Simulation summary

Task: estimate the CCSD(T)//ωB97X-D3(BJ) result for gaseous Cr(C6H6) (name: (benzene)chromium) (remark: not checked against measurements).
Answer: IP_vert 5.41 eV, adiabatic IE 5.18 eV, vertical electron affinity (VEA) 0.06 eV, adiabatic EA with the anion optimized to a complex of weakly interacting fragments 0.47 eV and anion VDE (anion is a weakly bound complex of fragments) 0.75 eV

Task: estimate the r²SCAN+rVV10 result for the reaction O-W(NtBu)2(NMe2)* + H2O + H2O → O-W(NtBu)2(OH)* + HNMe2 + H2O (co-reactant's ligand exchange; following O-H* + W(NtBu)2(NMe2)2 → O-W(NtBu)2(NMe2)* + HNMe2; the grafted W is bonded to one O of the surface) on α-cristobalite SiO<sub>2</sub>(101) with a single-silanol surface concentration of 4.9 × 10¹⁴ cm⁻² (1.63 nm² cell).
Answer: ΔZPE (adsorbed reactants → transition state) -0.03 eV, zero-point energy correction to the transition-state energy relative to the separated reactants 0.13 eV, zero-point correction to the co-adsorption energy of both molecules before reaction 0.16 eV and ZPE(separated products) − ZPE(separated reactants) 0.06 eV

Q: What does r²SCAN on HSE06 geometries give for the (Mn<sub>i</sub>–Au<sub>Si</sub>) defect complex in diamond cubic Si (charge -1, spin 5/2, about C3v symmetry, nucleus: Mn with 9 Si at 2.50 to 2.76 Å and 1 Au at 2.52 Å, part of the defect and with the most spin) (remark: transition-metal guests' couplings missed their lab check; sensitive to the k-mesh; rough, as it's sensitive to the k-mesh; the orbital term is left out, and may be large)?
A: The isotropic part of the manganese-55 hyperfine interaction is 14.8 MHz and the axial hyperfine constant b(⁵⁵Mn) (A∥ = A<sub>iso</sub> + 2b) is -2.61 MHz.

Q: What does ωB97M-V//ωB97X-D3(BJ) give for the post-reaction complex of the gas-phase protolysis WOF<sub>4</sub> + HBr → WOBrF<sub>3</sub> + HF (singlet) (remark: not checked against measurements)?
A: The ΔH(298 K) relative to separated reactants is -4.9 kJ/mol.

Task: estimate the rev-vdW-DF2 result for cyclo[CCHCHCHCH] adsorbed on Al/Ir-terminated IrAl(110) precovered with 4.9 AlCl per nm² (1.02 nm² cell) (remark: this method missed its lab check on clean surfaces; the layer rearranges into a higher form than its reference, and a lower one may exist).
Answer: formation energy relative to CH<sub>4</sub>(g) and H<sub>2</sub>(g) 6.21 eV and adsorption energy relative to that on the clean surface (positive = destabilized) 0.49 eV

Task: estimate the r²SCAN result for a Si vacancy near the interface of Al2O3 on Si(001) (8.6 Å into the Si from interface 1, the upper (001) face of Si against Al2O3, at a site bonded to 4 Si) (remark: one site in one model; a nearby site is lower; a lower state of another sort isn't counted; the same calculation in HSE06 missed its lab check).
Answer: +1/0 trap level above the silicon valence band edge 0.07 eV

Task: estimate the r²SCAN molecular dynamics result for a primary N recoil in N<sub>2</sub>OSi<sub>2</sub> (sinoite structure, axes c < b < a, bonded to 3 Si, 200-atom cell at 0 K, kicked about 3° off [100], 59° from pointing at a bonded neighbour, on a line that passes 1.1 Å from the O atom 2.5 Å ahead, one trajectory after a recoil of 18.8 eV).
Answer: PKA displacement magnitude Δr(t = 2.8 fs) 0.44 Å, PKA displacement magnitude Δr(t = 3.5 fs) 0.55 Å, PKA displacement magnitude Δr(t = 5.65 fs) 0.86 Å, PKA displacement magnitude Δr(t = 7.96 fs) 1.16 Å, PKA displacement magnitude Δr(t = 12.26 fs) 1.65 Å and PKA displacement magnitude Δr(t = 17.54 fs) 2.12 Å

Task: estimate the ωB97M-V/SMD//B3LYP-D4 with 12 explicit outer waters result for the reaction of [Al(C<sub>2</sub>H<sub>4</sub>NO<sub>2</sub>)<sub>2</sub>(H<sub>2</sub>O)<sub>2</sub>]⁺ with C<sub>2</sub>H<sub>4</sub>NO<sub>2</sub>⁻ in water yielding dissolved [Al(C<sub>2</sub>H<sub>4</sub>NO<sub>2</sub>)<sub>3</sub>] plus 2 H<sub>2</sub>O (ligand, in any protonation state: glycinate) (remark: this method missed its lab check; the method's mean absolute error on like measurements is 2.5 log units).
Answer: log10 of the association constant at 25 °C 3.5 and Δ<sub>r</sub>G° at 25 °C -19.9 kJ/mol

Q: What does r²SCAN give for a regular O atom (as a self-trapping site) near the interface of amorphous HfO2 on amorphous InGaZn4O7 (2.3 Å into the amorphous InGaZn4O7 from interface 1, at a site bonded to 1 Ga + 1 In + 1 Zn) (remark: one site in one model; shallow levels aren't counted)?
A: The only stable charge state within the gap of amorphous InGaZn<sub>4</sub>O<sub>7</sub> is 0.00 e.

Task: estimate the r²SCAN result for an O atom (bonded to 3 In and 1 Zn; 2.76 Å from the defect) at an O vacancy (charge +2; the missing O was bonded to 2 In and 2 Zn; nearest metals In at 2.4 Å, In at 2.7 Å, Zn at 2.7 Å, Zn at 2.7 Å and Zn at 2.7 Å) in amorphous indium-zinc oxide (1:1 In:Zn) (remark: not checked against measurements; a learned potential made the glass; without the cell's charged background, about 0.2 eV higher per unit of positive charge; with the core hole its sign may differ).
Answer: initial-state O 1s binding energy relative to the average for oxygen in the defect-free film 0.48 eV and initial-state oxygen 1s core-electron binding energy minus that of the same atom without the defect 0.36 eV

Q: What does HSE06 on r²SCAN geometries give for an O atom (bonded to 1 In and 3 Ga; 3.17 Å from the defect) at interstitial H (charge -1; as a hydroxyl; nearest metals Ga at 2.3 Å, Ga at 2.5 Å, Ga at 2.6 Å, Ga at 2.7 Å and Ga at 2.7 Å) in amorphous indium-gallium oxide (1:5 In:Ga) (remark: such values missed their lab check; a learned potential made the glass; metals trap two of the electrons, and in HSE06 such forms are almost never as stable as charge +1; includes a lasting rearrangement of the glass)?
A: The ¹⁷O quadrupole coupling constant (C_Q) is 2.51 MHz.

Q: What does r²SCAN+rVV10 give for the band of the scissor of NH2 bonded to Hf and Si (mixed with the scissor of NH2 bonded to Hf; scissor of NH2 bonded to Si; 2 modes per cell) at the reacting site after the step N-HfCl(NH2)2* + NH3 → N-Hf(NH2)3* + HCl (earlier: HfCl4 binds at N-H and loses Cl as HCl, then NH3 replaces the grafted group's Cl with NH2, releasing HCl (twice)) on NH<sub>2</sub>/NH-terminated β-Si<sub>3</sub>N<sub>4</sub>(0001) (6.0 NH<sub>2</sub> nm⁻², 6.0 NH nm⁻²) (1.5 nm² cell) (remark: such values missed their lab check in r2SCAN+rVV10; the product may have lower forms)?
A: The intensity-weighted average harmonic wavenumber is 1572 cm^-1 and the harmonic wavenumber with deuterium substituted for hydrogen is 1164 cm^-1.

Task: estimate the r²SCAN result for a silicon dangling bond with three silicon neighbors after bromine addition, close to the interface of HfO<sub>2</sub> with Si(001) (0.6 Å into the Si from interface 1, the upper (001) face of Si against HfO2) (remark: one site in one model; shallow levels aren't counted; a lower structure may be missing).
Answer: equilibrium charge state for any Fermi level position in the Si gap 0.00 e

Task: estimate the ωB97M-V//ωB97X-D3(BJ) result for the gas-phase ion-pair formation e⁻ + CoCp(PMe3) → Co(PMe3)⁺ + Cp⁻ + e⁻ (remark: not checked against measurements).
Answer: thermochemical onset at 0 K 7.30 eV

Task: estimate the r²SCAN+rVV10 result for a C atom (in CH2O; bonded to H and O, and to 3 Ta of the surface) of reacted HCOOH (split into CH2O (on Ta) and O (on Ta)) on bare θ-TaN(0001), ending in Ta (coverage 1.12 per nm²) (remark: the surface is metastable, as it has a lower form; other products may be lower).
Answer: C–H bond length 1.15 Å, C–O bond length 1.45 Å, minimum adsorbate–substrate bond length d(C–Ta) 2.18 Å, maximum C–Ta bond distance to the substrate 2.28 Å and height above the topmost non-hydrogen atom of the adsorbate-free surface 1.4 Å

Q: What does rev-vdW-DF2 give for SiH<sub>3</sub>CH<sub>3</sub> on the Ni-terminated (100) surface of δ-Ni<sub>2</sub>Si (axes b < a < c) bearing 5.7 CO species per nm² (1.05 nm² cell) (remark: this method missed its lab check on clean surfaces; the layer rearranges into a higher form than its reference, and a lower one may exist)?
A: The E<sub>ads</sub> (negative if bound) is -1.39 eV.

Task: estimate the HSE06 result for a Si dangling bond (backed by three Si) with added Cl near the interface of SiO2 on Si0.75Ge0.25(001) strained to Si (0.8 Å into the Si0.75Ge0.25 from interface 2) (remark: one site in one model; the site was built around H, so may be tight; a lower structure may be missing; not checked against measurements).
Answer: energy released on binding a free Cl atom, with the defect in charge state 0 both before and after 3.29 eV, energy cost of removing the bound Cl as a free atom with the Fermi energy at the valence band edge E<sub>v</sub> of Si<sub>0.75</sub>Ge<sub>0.25</sub> 3.29 eV, Cl removal energy referenced to the free atom at E<sub>F</sub> = (E<sub>c</sub> + E<sub>v</sub>)/2 of Si<sub>0.75</sub>Ge<sub>0.25</sub> (positive if bound) 3.29 eV and binding energy relative to an isolated Cl atom with the Fermi level at the conduction band minimum of Si<sub>0.75</sub>Ge<sub>0.25</sub> (positive = bound) 3.05 eV

Task: estimate the r²SCAN+rVV10 result for (Sr, Sn)-codoped w-GaN with Sr on 16.7% and Sn on 16.7% of cation sites (stress-free, one quasi-random Ga32Sr8Sn8N48 cell, single domain) (remark: the gap is narrow, which makes responses unsure; linear only in small strains).
Answer: clamped-ion C33 348 GPa

Q: What does B3LYP-D4/C-PCM with 12 explicit outer waters give for [Ti(C<sub>6</sub>H<sub>6</sub>O<sub>7</sub>)(OH)(H<sub>2</sub>O)<sub>2</sub>] in aqueous solution (octahedral, doublet, ligand bound by 1 alcohol OH and 2 carboxyl O, protonated at carboxyl O and coordinated alcohol O; ligand, in any protonation state: citrate)?
A: The mean titanium–carboxyl oxygen bond length is 2.067 Å, the average Ti–alcohol OH distance is 2.255 Å, the d<sub>avg</sub>(Ti–OH) is 1.864 Å, the mean Ti–O(aqua) distance is 2.085 Å, the total number of HBs donated to the outer solvating waters is 5 and the number of solute–outer water hydrogen bonds with the solute as acceptor is 7.

Task: estimate the rev-vdW-DF2//r²SCAN+rVV10 result for the reaction O-H* + Si2Cl6 → O-Si(SiCl3)Cl2* + HCl (first ligand exchange; SiCl3 = trichlorosilyl) on amorphous HfO<sub>2</sub> with 6.7 × 10¹⁴ OH groups/cm² (1.19 nm² cell) (remark: not checked against measurements; one patch of a glass that a learned potential made; other bonds change too).
Answer: overall reaction energy ΔE (isolated reactants → isolated products) -0.77 eV, pre-desorption reaction energy E<sub>rxn</sub> (vs. separated reactants) -0.95 eV and energy cost of releasing the product molecule from the surface into the gas phase 0.18 eV

Task: estimate the r²SCAN result for C on B's site next to interstitial H in h-BN in P63/mmc (at the measured lattice, charge 0).
Answer: mean QTAIM charge q(N) of 3 atoms 1.7 Å from the centre of the defect -1.84 e, mean QTAIM charge q(B) of 2 atoms 2.6 Å from the centre of the defect 2.22 e, mean QTAIM charge q(B) of 4 atoms 2.7 Å from the centre of the defect 2.22 e, Bader atomic charge at a single N site (distance to defect centre: 2.7 Å) -2.21 e, mean QTAIM charge q(B) of 3 atoms 3.0 Å from the centre of the defect 2.22 e and Bader atomic charge at a single N site (distance to defect centre: 3.0 Å) -2.22 e

Q: What does HSE06 give for the (Fe<sub>Ga</sub>–Cd<sub>Ga</sub>) defect complex in wurtzite GaN (charge 0, spin 2, about C1 symmetry, nucleus: N with 3 Ga at 1.95 to 1.97 Å and 1 Fe at 1.96 Å, 1.96 Å from the atom with the most spin)?
A: The nitrogen-14 hyperfine interaction tensor eigenvalue closest to zero is 5.21 MHz, the principal component of A(¹⁴N) with the second-largest magnitude is 6.07 MHz, the principal ¹⁴N hyperfine coupling constant of largest magnitude is 9.85 MHz and the core-polarization contribution to the ¹⁴N isotropic hyperfine coupling constant is -1.87 MHz.

Task: estimate the HSE06-D3(BJ) on r²SCAN+rVV10 geometries result for a WSSe homobilayer with atomic sequence Se-W-S-S-W-Se from the bottom, stacked midway between AbA BcB and AbA CaC (under a vertical pressure of 4 GPa, sites lettered from the bottom, anions in capitals) (remark: not checked against measurements; sensitive to the layer spacing, which this method didn't relax).
Answer: relative enthalpy ΔH with respect to AbA BcB stacking 51.06 meV per unit cell

Task: estimate the r²SCAN result for polar orthorhombic (Pca21) HfO2 with Y on 6.25% of the cation sites and compensating vacancies on 1.56% of the O sites ((001) film at +2% biaxial strain, one quasi-random Hf30Y2O63 cell, uniform polarization reversal with oxygen crossing the cation planes, through Pbcm) (remark: not checked against measurements).
Answer: polarization switching barrier 185.7 meV per formula unit, energy of the switched state referenced to the as-built state, dopants staying on the same sites 4.1 meV per formula unit and P<sub>s</sub> along c (ΔP/2) 71.8 μC/cm²